Calculations on PdMn3 (10-11) [P6_3/mmc] with r2SCAN yield a surface energy of 1.52 J/m². Calculations on InZn2N [P3m1] with r2SCAN yield a volume of 17.5 Å³ per atom. Calculations on Cs2Cu3AuF11 [P1] with r2SCAN+U yield a density of 4.93 g/cm³. With r2SCAN, we obtain for Cu2RuO5 [P1] a density of 6.30 g/cm³, an energy above competing phases of 60 meV/atom, a cohesive energy of 4.33 eV/atom and a states at Fermi level of 0.11 per eV per atom. Calculations on thiospinel Co2NiS4 with r2SCAN with the coupling to phonons yield a Sommerfeld coefficient γ in r2SCAN of 10.37 mJ/(mol K²). With r2SCAN, we obtain for Fe3O2F4 [P42/mnm] a largest atomic moment of 3.73 μB, a magnetisation of 0.00 T, a size of the spin polarisation at Fermi level of 0.00 % and a lead of parallel spins over the best other order of -181.7 meV per magnetic atom. Calculations on Sc2Ta2N [P4/nmm] with r2SCAN yield a formation energy of -0.83 eV per atom. Calculations on CoRuO2(BO3) [P212121] with r2SCAN+U yield a formation energy of -1.65 eV per atom. Calculations on ZnFe2W [Fm-3m] with r2SCAN yield a largest atomic moment of 2.41 μB, a magnetisation of 0.00 T, a size of the spin polarisation at Fermi level of 0.00 % and a lead of parallel spins over the best other order of -315 meV per magnetic atom. With r2SCAN+U, we obtain for FeMnCu4O6 [Cm] a calculated least direct gap of 0.96 eV. Calculations on Sb4Te2S [R-3m] with r2SCAN+rVV10 yield a formation energy of -0.12 eV per atom. With r2SCAN+U+rVV10, we obtain for MnBr2 [P-3m1] a net magnetic moment of 1.30 μB per atom.